Relaxed structures from a DFT study of these cases:
- a (111) superlattice of rock-salt MgO and ZnO; 1 and 1 cation planes in turn, stress-free
- wurtzite ZnO; stress-free

They can include metastable forms, forms that only their symmetry keeps from distorting, and reference structures, such as a clean host or a free molecule. Many lattices were held, and may come from another functional. Learned potentials proposed many of the starting structures, and made any amorphous part.

A crystal, started in the rock salt structure (MgZnO2), relaxed in PBEsol with the lattice free:
{"group": "R-3m", "cell": {"a": 3.005, "c": 14.606}, "sites": [["Mg", "3b", 0, 0, 0.5], ["O", "6c", 0, 0, 0.2478], ["Zn", "3a", 0, 0, 0]]}

A crystal, started in the rock salt structure (MgZnO2), relaxed in r2SCAN+rVV10 with the lattice free:
{"group": "R-3m", "cell": {"a": 2.991, "c": 14.585}, "sites": [["Mg", "3b", 0, 0, 0.5], ["O", "6c", 0, 0, 0.2475], ["Zn", "3a", 0, 0, 0]]}

A crystal, started in the rock salt structure (MgZnO2), relaxed in LDA with the lattice free:
{"group": "R-3m", "cell": {"a": 2.971, "c": 14.43}, "sites": [["Mg", "3b", 0, 0, 0.5], ["O", "6c", 0, 0, 0.2479], ["Zn", "3a", 0, 0, 0]]}
